First-principles data

formula, symmetry, theory, computed direct band gap [eV]
SnHfSi₂O₈, "C2, No. 5", HSE06@PBE, 5.174